When a Zn atom (bonded to 4 O; 3.76 Å from the defect) at an O vacancy holding one H (charge +1; as H on metal; the missing O was bonded to 1 Ga and 3 Zn; nearest metals Zn at 1.8 Å, Zn at 1.9 Å, Zn at 2.6 Å, Ga at 3.0 Å and In at 3.4 Å) in amorphous InGaZnO4 is calculated with HSE06 on r2SCAN geometries (remark: such values missed their lab check; a learned potential made the glass), the ⁶⁷Zn quadrupolar coupling constant C_Q is 29.2 MHz.